TiAlN₂ [I4₁/amd, no. 141], magnesium hopping between interstitial positions, atomically ordered alloy by PBEsol on r2SCAN geometries (remark: not checked against measurements; a lower, disordered structure isn't counted) -> activation energy for migration in the [001] direction 1.38 eV, E_m (3D) 1.38 eV, highest saddle-point energy along the Mg diffusion path relative to bulk Mg 9.84 eV, relative energy of the true interstitial configuration, referenced to the most stable configuration with the atom on a host site 1.08 eV, activation energy for migration as a true interstitial, with no stop on a host atom's site 0.30 eV
Zn substituting for Hf near the a-HfO₂/a-InGa₃Zn₂O₈ interface, 2.5 Å into amorphous HfO₂ from interface 2, site bonded to 6 O, E_F at the VBM of amorphous InGa₃Zn₂O₈, vs hcp Zn and hcp Hf by HISS (remark: one site in one model; not converged with the cell's size; a hybrid's energy for a metal is a doubtful reference; not checked against measurements) -> formation energy of the -1 charge state 11.22 eV